DFT results

optB88-vdW//rev-vdW-DF2 gives the surface reaction CH$_{2}$CHO(ads) + O(ads) → CH$_{2}$CO(ads) + OH(ads) on Ru(0001) (remark: not checked against measurements) a surface reaction energy ΔE, each adsorbate in its own cell of 0.45 eV.
RPBE//r2SCAN+rVV10 predicts that the reaction BuSH → SBu* + H* (by S-H scission; BuSH = butanethiol) on bare Co(0001) (0.84 nm² cell) (remark: not checked against measurements) has a reaction energy before product desorption, relative to the separated reactants of -1.07 eV.
optB88-vdW//rev-vdW-DF2 gives the decomposition of surface-bound SiH$_{3}$F to surface-bound SiH$_{3}$ and fluorine adatom on W(110) (remark: not checked against measurements) a surface reaction energy ΔE, each adsorbate in its own cell of 0.25 eV.
r2SCAN+rVV10//rev-vdW-DF2 predicts that dissociation of adsorbed cyclo[C(CH$_{3}$)CH$_{2}$CH$_{2}$CH$_{2}$CH] into cyclo[C(CH$_{3}$)CH$_{2}$CH$_{2}$CHCH]* and H* on Ir(111) (remark: not checked against measurements) has a surface reaction energy ΔE, each adsorbate in its own cell of -0.42 eV.